Calculations on C6Ta2VW3 (space group #8) with PET-OMat-S (machine-learned potential) yield a Hill-averaged shear modulus G_H of 195.4 GPa, an E_VRH of 489.4 GPa, a Poisson's ratio (Voigt–Reuss–Hill average) of 0.252, a longitudinal sound velocity v_l (polycrystalline) of 6.620 km s⁻¹, a v_t (polycrystal) of 3.812 km s⁻¹ and a Θ_D (elastic) of 572.5 K.
With SevenNet-0 (machine-learned potential), we obtain for LiNa2O4Sb (space group #187) a Hill-averaged shear modulus G_H of 12.53 GPa, an E_VRH of 34.89 GPa, an elastic modulus C11 of 98.79 GPa, an elastic modulus C12 of 93.49 GPa, an elastic modulus C13 of 27.09 GPa and an elastic modulus C33 of 54.64 GPa.
With PET-OMat-S (machine-learned potential), we obtain for CdCo3O4 (space group #156) (remark: not the ground state) a Hill-averaged shear modulus G_H of 23.44 GPa, an E_VRH of 65.77 GPa, an elastic modulus C11 of 140.0 GPa, an elastic modulus C12 of 97.46 GPa, an elastic modulus C13 of 92.50 GPa and an elastic modulus C33 of 177.6 GPa.
With SevenNet-l3i5 (machine-learned potential), we obtain for AuFeMn2O6 (space group #146) a Hill-averaged shear modulus G_H of 31.60 GPa, an E_VRH of 88.59 GPa, an elastic modulus C11 of 204.7 GPa, an elastic modulus C12 of 131.5 GPa, an elastic modulus C13 of 116.0 GPa and an elastic modulus C33 of 217.9 GPa.
With MACE-MPA-0 (machine-learned potential), we obtain for P2SZn4 (space group #123) a Hill-averaged shear modulus G_H of 26.71 GPa, an E_VRH of 70.57 GPa, an elastic modulus C11 of 106.7 GPa, an elastic modulus C12 of 49.77 GPa, an elastic modulus C13 of 39.25 GPa and an elastic modulus C33 of 122.1 GPa.
Calculations on SiGe (space group Pmm2) with Tersoff (force field) yield a Hill-averaged shear modulus G_H of 55.83 GPa, an E_VRH of 137.8 GPa, a Poisson's ratio (Voigt–Reuss–Hill average) of 0.234, an estimated Vickers hardness (empirical correlation) of 8.431 GPa, a longitudinal sound velocity v_l (polycrystalline) of 6.394 km s⁻¹ and a v_t (polycrystal) of 3.769 km s⁻¹.
With DFT-PBEsol, we obtain for AsIn6P5 (space group #156) a Hill-averaged shear modulus G_H of 31.33 GPa, an E_VRH of 80.96 GPa, an elastic modulus C11 of 113.7 GPa, an elastic modulus C12 of 44.32 GPa and an elastic modulus C13 of 36.85 GPa.
With PET-OMat-S (machine-learned potential), we obtain for ScFeO3 (space group R3c) a Hill-averaged shear modulus G_H of 76.23 GPa, an E_VRH of 199.0 GPa, an elastic modulus C11 of 298.4 GPa, an elastic modulus C12 of 145.8 GPa, an elastic modulus C13 of 110.1 GPa and an elastic modulus C33 of 228.0 GPa.
Calculations on Cu3F2Br4 (space group I4/mmm) with PET-MAD-S 1.6 (machine-learned potential) yield a Hill-averaged shear modulus G_H of 15.26 GPa, an E_VRH of 40.36 GPa, an elastic modulus C11 of 55.36 GPa, an elastic modulus C12 of 20.04 GPa, an elastic modulus C13 of 19.88 GPa and an elastic modulus C33 of 134.1 GPa.
Calculations on AsIn3N2 (space group #156) with SevenNet-l3i5 (machine-learned potential) yield a Hill-averaged shear modulus G_H of 25.21 GPa, an E_VRH of 69.09 GPa, an elastic modulus C11 of 123.7 GPa, an elastic modulus C12 of 69.31 GPa, an elastic modulus C13 of 64.57 GPa and an elastic modulus C33 of 155.9 GPa.
With SevenNet-0 (machine-learned potential), we obtain for TlBiS2 (space group P63/mmc) (on the lattice of TlInS2) a Hill-averaged shear modulus G_H of 16.55 GPa, an E_VRH of 45.69 GPa, an elastic modulus C11 of 73.60 GPa, an elastic modulus C12 of 53.31 GPa, an elastic modulus C13 of 56.89 GPa and an elastic modulus C33 of 98.82 GPa.
With MACE-MPA-0 (machine-learned potential), we obtain for ClMg2P (space group #160) a Hill-averaged shear modulus G_H of 8.59 GPa, an E_VRH of 23.58 GPa, an elastic modulus C11 of 63.14 GPa, an elastic modulus C12 of 40.51 GPa, an elastic modulus C13 of 13.58 GPa and an elastic modulus C33 of 37.40 GPa.